First-principles data

One N2 molecule in hydrogenated amorphous silicon carbonitride (SiCN:H) with 39% H (modelled as Si36N22C28H54) (at one cell's bottleneck, centred 1.94 Å from the nearest atom of the undisturbed glass, closest contact N to H 2.20 Å) was studied in PBE0-D3(BJ) on r2SCAN+rVV10 geometries (remark: not checked against measurements; the glass is a bond-switching model; a lower path may be missing), where its gas permeation barrier, taken as the maximum insertion energy along the easiest path through the glass with respect to the free gas equals 0.46 eV and its percolation barrier for diffusion through the glass, measured from the deepest site equals 0.60 eV.
Within PBE0-D3(BJ) on r2SCAN+rVV10 geometries, one N2 molecule in organosilicate glass (SiCOH) with two methyl groups to three Si (modelled as Si27C18O45H54) (at one cell's bottleneck, centred 1.83 Å from the nearest atom of the undisturbed glass, closest contact N to H 2.52 Å) (remark: not checked against measurements; the glass is a bond-switching model; one of the path's saddles is unconfirmed, so the barrier may be too low; the top is approximate, as no saddle converged) is found to have a gas permeation barrier, taken as the maximum insertion energy along the easiest path through the glass with respect to the free gas of 0.27 eV and a percolation barrier for diffusion through the glass, measured from the deepest site of 0.51 eV.
One NO molecule in amorphous hydrogenated silicon carbide (a-SiC:H) containing 42 at.% hydrogen (Si40C44H60 model) (diffusion bottleneck in a single cell, its center 1.61 Å from the closest atom of the guest-free glass, closest contact d(N–H) = 1.92 Å) was studied in r2SCAN on r2SCAN+rVV10 geometries (remark: not checked against measurements; the glass is a bond-switching model; the search can miss sites where the gas takes an electron or reacts; for the intact gas, which may also react with the glass), where its gas permeation barrier, taken as the maximum insertion energy along the easiest path through the glass with respect to the free gas equals 1.00 eV and its percolation barrier for diffusion through the glass, measured from the deepest site equals 0.98 eV.
Within r2SCAN+rVV10, one Xe atom in a-SiN:H with 20 at.% H (Si44N62H26 model) (at the bottleneck of one simulation cell, within a ring of 6 Si, 5 N and 1 H, centered 0.79 Å from the nearest atom of the unperturbed glass, shortest contact Xe···H 2.36 Å) (remark: not checked against measurements; the glass is a bond-switching model; bonds of the glass change) is found to have a gas permeation barrier, taken as the maximum insertion energy along the easiest path through the glass with respect to the free gas of 6.82 eV, a percolation barrier for diffusion through the glass, measured from the deepest site of 7.31 eV and a zero-point energy correction to the permeation barrier of 0.02 eV.
One triplet O2 molecule in amorphous SiO2 with one OH group to six Si (modelled as Si36O75H6) was studied in r2SCAN+rVV10 (remark: not checked against measurements; the glass is a bond-switching model; the search can miss sites where the gas takes an electron or reacts), where its median Ea for permeation (highest transition state on the easiest route through the glass vs. the free gas, n = 5 cells) equals 0.68 eV, its E_perm incl. ZPE (top of easiest path through the glass vs. free gas, median of 5 cells) equals 0.71 eV, its activation energy for diffusion, from the most stable site to the top of the easiest path through the glass (median of 5 cells) equals 1.00 eV and its diffusion barrier including zero-point energy, from the lowest-energy site to the top of the easiest path through the glass (median over 5 cells) equals 1.01 eV.
Within rev-vdW-DF2 on r2SCAN+rVV10 geometries, one He atom in regular-density glassy SiO2 (structure created by bond switching) (diffusion bottleneck of a single cell, in an Si7O7 ring, centered 2.44 Å from the closest atom of the guest-free glass, closest contact d(He–O) = 2.47 Å) (remark: the same calculation in r2SCAN+rVV10 missed its lab check on average over such films; the glass is a bond-switching model) is found to have a gas permeation barrier, taken as the maximum insertion energy along the easiest path through the glass with respect to the free gas of 0.11 eV and a percolation barrier for diffusion through the glass, measured from the deepest site of 0.17 eV.
One CO molecule in amorphous Si28B6P4O75 (BPSG, 3 B : 2 P : 14 Si) (one cell's bottleneck, ring composition 5 Si, 1 B, 1 P, 7 O, center 2.03 Å from the nearest unperturbed host atom, shortest guest–host distance 2.41 Å (C–O)) was studied in PBE0-D3(BJ) on r2SCAN+rVV10 geometries (remark: not checked against measurements; the glass is a bond-switching model), where its gas permeation barrier, taken as the maximum insertion energy along the easiest path through the glass with respect to the free gas equals 0.80 eV and its percolation barrier for diffusion through the glass, measured from the deepest site equals 1.03 eV.
Within r2SCAN+rVV10, one Ar atom in Si32C16O48H32 model of organosilicate glass (SiCOH) in which one bridge in four is CH2 (at the limiting constriction of one cell, ringed by 10 Si, 3 C and 7 O atoms, centre 1.68 Å from the nearest atom of the unperturbed matrix, nearest contact Ar–H at 2.31 Å) (remark: not checked against measurements; the glass is a bond-switching model) is found to have a gas permeation barrier, taken as the maximum insertion energy along the easiest path through the glass with respect to the free gas of 1.09 eV, a percolation barrier for diffusion through the glass, measured from the deepest site of 1.36 eV and a zero-point energy correction to the permeation barrier of 0.02 eV.
One He atom in organosilicate glass (SiCOH) with one methyl group to three Si (modelled as Si30C10O55H30) was studied in r2SCAN+rVV10 (remark: not checked against measurements; the glass is a bond-switching model; in some cells the top is approximate, as no saddle converged, or what the saddle joins is unconfirmed), where its median Ea for permeation (highest transition state on the easiest route through the glass vs. the free gas, n = 5 cells) equals 0.11 eV, its E_perm incl. ZPE (top of easiest path through the glass vs. free gas, median of 5 cells) equals 0.14 eV, its activation energy for diffusion, from the most stable site to the top of the easiest path through the glass (median of 5 cells) equals 0.15 eV and its diffusion barrier including zero-point energy, from the lowest-energy site to the top of the easiest path through the glass (median over 5 cells) equals 0.17 eV.
Within r2SCAN on r2SCAN+rVV10 geometries, one N2 molecule in amorphous-phase Si4O5N2 (remark: not checked against measurements; a learned potential made the glass) is found to have a median Ea for permeation (highest transition state on the easiest route through the glass vs. the free gas, n = 5 cells) of 2.02 eV and an activation energy for diffusion, from the most stable site to the top of the easiest path through the glass (median of 5 cells) of 2.05 eV.
One H2 molecule in amorphous-phase TiO2 (diffusion bottleneck of a single cell, in an Ti5O5 ring, centered 1.67 Å from the closest atom of the guest-free glass, closest contact d(H–O) = 2.03 Å) was studied in PBE0-D3(BJ) on r2SCAN+rVV10 geometries (remark: not checked against measurements; a learned potential made the glass; for the intact gas, which may also react with the glass), where its gas permeation barrier, taken as the maximum insertion energy along the easiest path through the glass with respect to the free gas equals 1.12 eV and its percolation barrier for diffusion through the glass, measured from the deepest site equals 1.18 eV.
One CH4 molecule in a-Si:H (10% H, H12Si108 cell) (site: one cell's bottleneck, ring: 9 Si, center to nearest atom of undisturbed glass: 1.64 Å, shortest contact: H–H 1.96 Å) was studied in r2SCAN+rVV10 (remark: not checked against measurements; a learned potential made the glass; bonds of the glass change; a lower path may be missing), where its gas permeation barrier, taken as the maximum insertion energy along the easiest path through the glass with respect to the free gas equals 5.93 eV, its percolation barrier for diffusion through the glass, measured from the deepest site equals 5.88 eV and its zero-point energy correction to the permeation barrier equals 0.09 eV.
One Ne atom in P-doped amorphous SiO2 (PSG) with eight Si atoms for every P atom (simulation cell Si32P4O74) (at the bottleneck of one simulation cell, within a ring of 9 Si, 1 P and 10 O, centered 2.15 Å from the nearest atom of the unperturbed glass, shortest contact Ne···O 2.46 Å) was studied in PBE0-D3(BJ) on r2SCAN+rVV10 geometries (remark: not checked against measurements; the glass is a bond-switching model), where its gas permeation barrier, taken as the maximum insertion energy along the easiest path through the glass with respect to the free gas equals 0.38 eV and its percolation barrier for diffusion through the glass, measured from the deepest site equals 0.45 eV.
One H2 molecule in amorphous SiOCN with 11% H (modelled as Si40O40N18C10H14) (at one cell's bottleneck, in a ring of 7 Si, 2 N and 5 O atoms, centred 1.76 Å from the nearest atom of the undisturbed glass, closest contact H to O 2.10 Å) was studied in PBE0-D3(BJ) on r2SCAN+rVV10 geometries (remark: not checked against measurements; the glass is a bond-switching model), where its gas permeation barrier, taken as the maximum insertion energy along the easiest path through the glass with respect to the free gas equals 0.90 eV and its percolation barrier for diffusion through the glass, measured from the deepest site equals 1.06 eV.
One Cl2 molecule in fluorosilicate glass (SiOF) with 7% F (modelled as Si36F8O68) (at one cell's bottleneck, in a ring of 8 Si and 8 O atoms, centred 2.44 Å from the nearest atom of the undisturbed glass, closest contact Cl to O 2.84 Å) was studied in PBE0-D3(BJ) on r2SCAN+rVV10 geometries (remark: not checked against measurements; the glass is a bond-switching model), where its gas permeation barrier, taken as the maximum insertion energy along the easiest path through the glass with respect to the free gas equals 0.92 eV and its percolation barrier for diffusion through the glass, measured from the deepest site equals 1.35 eV.
One CH4 molecule in H-free amorphous silicon oxycarbide with 9 at.% C (Si42C10O64 model) (diffusion bottleneck of a single cell, in an Si7O7 ring, centered 2.31 Å from the closest atom of the guest-free glass, closest contact d(H–O) = 2.12 Å) was studied in r2SCAN+rVV10 (remark: not checked against measurements; the glass is a bond-switching model), where its gas permeation barrier, taken as the maximum insertion energy along the easiest path through the glass with respect to the free gas equals 1.37 eV, its percolation barrier for diffusion through the glass, measured from the deepest site equals 1.71 eV and its zero-point energy correction to the permeation barrier equals 0.16 eV.
One Ar atom in amorphous hydrogenated carbon (a-C:H) containing 36 at.% hydrogen (C96H54 model) (at the bottleneck of one cell, 27-membered C ring, centered 1.47 Å from the nearest atom of the unperturbed glass, shortest contact Ar–H 2.23 Å) was studied in r2SCAN on r2SCAN+rVV10 geometries (remark: not checked against measurements; the glass is a bond-switching model), where its gas permeation barrier, taken as the maximum insertion energy along the easiest path through the glass with respect to the free gas equals 2.33 eV and its percolation barrier for diffusion through the glass, measured from the deepest site equals 1.82 eV.
One Ar atom in borosilicate glass (BSG) with 4 B atoms per 15 Si atoms (Si30B8O72 cell) was studied in PBE0-D3(BJ) on r2SCAN+rVV10 geometries (remark: not checked against measurements; the glass is a bond-switching model), where its median Ea for permeation (highest transition state on the easiest route through the glass vs. the free gas, n = 5 cells) equals 0.99 eV and its activation energy for diffusion, from the most stable site to the top of the easiest path through the glass (median of 5 cells) equals 1.21 eV.
Within rev-vdW-DF2 on r2SCAN+rVV10 geometries, one Ne atom in amorphous sp²-bonded BN (at one cell's bottleneck, in a ring of 7 B and 7 N atoms, centred 1.63 Å from the nearest atom of the undisturbed glass, closest contact Ne to N 2.33 Å) (remark: not checked against measurements; the glass is a bond-switching model; bonds of the glass change) is found to have a gas permeation barrier, taken as the maximum insertion energy along the easiest path through the glass with respect to the free gas of 1.53 eV and a percolation barrier for diffusion through the glass, measured from the deepest site of 1.66 eV.